First-principles data

- Mg–Ga pair (neutral atoms, isolated), lowest electronic state found, head-on collision, by centre-of-mass energy: scalar-relativistic LDA (remark: not checked against measurements) r_min(E = 1 eV) 2.009 Å, r_min(E = 3 eV) 1.811 Å, r_min(E = 10 eV) 1.476 Å, r_min(E = 30 eV) 1.164 Å, r_min(E = 100 eV) 0.887 Å, r_min(E = 300 eV) 0.672 Å
- the aqueous cleavage of the Si-O bond of Si(OH)F2-OH by OH⁻, 3 further explicit waters, etchant at 1 mol/L, associative path: ωB97M-V/SMD//B3LYP-D4 (remark: this method missed its lab check) ΔEel(separated reactants → reactant complex) -112.1 kJ mol⁻¹, ΔE_elec of TS1 (Si–O formation, H transfer) vs. separated reactants -58.4 kJ mol⁻¹, ΔE_elec of the intermediate (adduct) vs. separated reactants -139.3 kJ mol⁻¹, electronic energy of transition state 2, where the silicon–oxygen bond breaks and 2 hydrogen transfers occur, relative to infinitely separated reactants -58.6 kJ mol⁻¹, electronic energy ΔE of the product complex referenced to the free reactants -139.2 kJ mol⁻¹
- aqueous cleavage of the Si-O bond of Si(CH3)(OH)2-OSiH3 (a cluster model of a low-k organosilicate) by water (helped by H2PO4⁻), 3 further explicit waters, etchant at 1 mol/L, associative path: ωB97M-V/C-PCM//B3LYP-D4 (remark: this method missed its lab check; the change with temperature is unreliable) lg(k/s⁻¹) per bond from Eyring theory at 80 °C and c(etchant) = 1 mol/L -0.1, lg(k/s⁻¹) per bond from Eyring theory at 160 °C and c(etchant) = 1 mol/L 0.4
- short-circuited W(110)/Hf₀.₅Zr₀.₅O₂(001)/W(110) capacitor with a polar Pca2_1 film, 8 cation planes thick, ordered alloy, bcc W strained to fit the film, abrupt single-domain model, polarization counted from cubic fluorite, with 1 O removed for each outermost cation at its top interface, polarized toward the top interface: LDA on r2SCAN+rVV10 geometries (remark: the same calculation in HSE06 missed its lab check) electron barrier height for polarization directed away from the interface 1.10 eV, n-type SBH (polarization into the interface) 0.35 eV, p-type Schottky barrier with polarisation pointing away from the interface 2.86 eV, φBp at the interface where P points from the film into the electrode 3.61 eV
- (2×2)-O_hcp/Ru(0001) at θ_O = 0.25, O atom (bonded to C, and to Ru of the surface) of intact adsorbed EtCOOH, coverage 0.99 per nm²: r2SCAN on r2SCAN+rVV10 geometries initial-state Bader charge of O (no core hole) -1.21 e, q_Bader(O) with the core hole (hole charge included) -0.74 e, Bader electrons gained by the adsorbate upon core-hole creation (overestimates the charge transfer) 0.51
- otherwise clean Ge(001)-2×1, reaction C2H5* → H* + C2H4(g) (β-hydride elimination; the group's β H atom goes to a surface Ge atom that is two bonds from its site) at the two atoms of one dimer (Ge-C2H5 and Ge-H), 2.56 nm² cell: transition-state theory on RPBE//r2SCAN+rVV10 (remark: not checked against measurements; the products lie above the transition state) log k (base 10, s⁻¹), 300 °C -0.8, log k (base 10, s⁻¹), 400 °C 1.3, log k (base 10, s⁻¹), 500 °C 2.9
- melt-quenched amorphous InGaZnO₄ (quench rate 3 K/ps), Ga atom (bonded to 4 O at 1.84 to 1.94 Å), defect-free, quenched sample 4: r2SCAN with semicore states (remark: such values missed their lab check; a learned potential made the glass) ⁷¹Ga C_Q 18.6 MHz
- the reaction CH3NC* → CH2NC* + H* on Al/Co-terminated CoAl(110): rev-vdW-DF2 (remark: this method missed its lab check) activation energy from the adsorbed reactant 1.14 eV